| crystal | space group | functional | result |
|---|---|---|---|
| Na<sub>2</sub>MnGe<sub>2</sub>Se<sub>6</sub> | I4/mcm | r2SCAN+rVV10 | hole mass (in the ab plane) 1.3 m_e; hole mass (along c) 7.8 m_e |
| C<sub>20</sub>H<sub>12</sub>N<sub>2</sub>O<sub>4</sub>Pb | P-1 | r2SCAN+rVV10 | hole mass (at 12° from [1−10]) 1.7 m_e; hole mass (at 13° from a) 17 m_e; hole mass (at 4° from the normal to the ab plane) 37 m_e |
| BaGa<sub>2</sub>ZrCl<sub>8</sub> | P2/m | r2SCAN+rVV10 | hole mass (at 17° from the normal to the bc plane) 0.85 m_e; hole mass (along b) 1.0 m_e; hole mass (at 17° from c) 3.3 m_e |
| Ba2MgS3 | Pnma | r2SCAN+rVV10 | hole mass (along c) 1.7 m_e; hole mass (along a) 1.9 m_e; hole mass (along b) 4.8 m_e |